Crystal  System  Method  Remark  Eb (positive if bound) vs. interstitial H 6.3 Å into amorphous In3GaZn2O8, EF at mid-gap of amorphous In3GaZn2O8 [eV]
C_O-H complex near the a-HfO2/a-In3GaZn2O8 interface  6.4 Å deep in a-In3GaZn2O8, measured from interface 2  hybrid DFT (HSE06)  one site in one model; includes a wider rearrangement of the stack; the passivant doesn't stay bonded at the defect; binding against interstitial H probably comes from the glass's unlike sites, not an attraction; not checked against measurements  0.46